| formula | space group | system | theory | result | experiment |
|---|---|---|---|---|---|
| Na₆Sn₂Se₇ (sodium tin selenide) | C2/c, #15 | ion: Na, by: vacancy, directions: 1 | a learned potential (on structures that it relaxed and DFT didn't) | Na vacancy migration barrier from a machine-learned potential 0.27 eV | - |
| Fe₂NCl | Pna2₁, #33 | - | r2SCAN+rVV10 | magnetic moment per atom 0.00 Bohr magnetons per atom | - |
| CsAlF₄ (cesium aluminum fluoride) | I4₁/a, #88 | - | hybrid DFT (HSE06) | theoretical band gap E_g 9.27 eV | - |
| YbGa₂ intermetallic | P6₃/mmc, #194 | - | DFT (r2SCAN) | shear modulus G 50.6 GPa; Young's modulus 120 GPa | - |
| Al₃BO₆ | P1̄, #2 | - | hybrid DFT (HSE06) | theoretical band gap E_g 7.60 eV | - |
| HgAs₂O₆ | P3̄1m, #162 | - | r2SCAN+rVV10 | theoretical band gap E_g 1.51 eV | - |
| ScZrCuZn intermetallic | F4̄3m, #216 | - | DFT (PBE) | largest local moment 0.28 μB; volume magnetization μ_0M 0.15 T; unsigned degree of spin polarisation at E_F 17 %; energy gain of the FM state over the most stable alternative spin configuration 15 meV per magnetic atom | - |
| MgBe₂F₆ (magnesium beryllium fluoride) | I4̄2m, #121 | - | DFT (PBE) | crystallographic density D_x 1.31 g/cm3; formation energy with respect to competing phases 38 meV atom⁻¹; cohesion energy 5.07 eV per atom | - |
| VO₂ (vanadium oxide) | P2₁/c, #14 | species: O2, start: crystal | DFT (r2SCAN) | mass loss as O₂ in the first decomposition step 2.9 % | - |
| CaAg3Ga2 | Imma | - | DFT (r2SCAN) | formation energy -0.23 eV per atom | - |
| galena (PbS) | - | - | r2SCANh | theoretical band gap E_g 1.02 eV | band gap 0.42 eV (300 K) |
| NaAl4As3Te2 | Amm2 | - | HSEsol | theoretical direct band gap 1.44 eV; crystallographic density D_x 3.97 g/cm3; formation energy with respect to competing phases 28 meV atom⁻¹ | - |
| BaSi6ON8 | Imm2 | - | DFT (r2SCAN) | electronic part of the relative permittivity at the r²SCAN level 3.97 | - |
| β-Al2TiO5 | Cmcm | - | hybrid DFT (HSE06) | formation energy -3.16 eV per atom | formation enthalpy -2607 kJ/mol (298 K) |
| B₄O₅S | Cc, #9 | - | DFT (PBE) | magnetic moment per atom 0.00 Bohr magnetons per atom | - |
| BaHgO2 | C2/m | - | r2SCANh | formation energy -1.73 eV per atom | - |
| LiGdSi | P-62m | - | DFT (r2SCAN) | bulk modulus B_0 62 GPa | - |
| CsTlAl₂O₄ (cesium thallium aluminum oxide) | C2, #5 | - | DFT (PBEsol) | crystallographic density D_x 5.73 g/cm3 | - |
| YNi₂Ge₂ (yttrium nickel germanide) | I4/mmm, #139 | - | DFT (PBE) | volume 16.3 Å³/atom | - |
| TaNiB (tantalum nickel boride) | Cmcm, #63 | - | DFT (r2SCAN) | bulk modulus B_0 273 GPa | - |
| La₂Be₂TiO₇ (lanthanum beryllium titanium oxide) | C2/c, #15 | - | DFT (r2SCAN) | crystallographic density D_x 5.57 g/cm3; formation energy with respect to competing phases 86 meV atom⁻¹; cohesion energy 6.70 eV per atom | - |
| CrCo₄Ga₂Si (chromium cobalt gallium silicide) | P4/mmm, #123 | - | DFT (r2SCAN) | crystallographic density D_x 8.40 g/cm3; cohesion energy 4.31 eV per atom; density of states at the Fermi level 0.397 per eV per atom | - |
| KNaAu₃In intermetallic | R3m, #160 | - | DFT (r2SCAN) | crystallographic density D_x 9.28 g/cm3; formation energy with respect to competing phases 60 meV atom⁻¹; cohesion energy 2.77 eV per atom; density of states at the Fermi level 0.27 per eV per atom | - |
| Sr5Y2Mn2O10 | R-3m | - | r2SCAN+U | formation energy -3.03 eV per atom | - |